Calculated properties

With DFT-HSE06, we obtain for Fe on Ga's site next to interstitial N in wurtzite GaN in P63mc (charge +1, spin 5/2, about C1 symmetry, nucleus: Fe with 5 N at 1.90 to 2.03 Å, part of the defect and with the most spin) (remark: transition-metal guests' couplings missed their lab check; a state with opposed spins is lower; not HSE06's ground state; the orbital term is left out, and may be large) an isotropic ⁵⁷Fe hyperfine coupling constant A$_{iso}$ of -11.6 MHz and an iron-57 axial hyperfine constant (A∥ − A$_{iso}$)/2 of 2.08 MHz.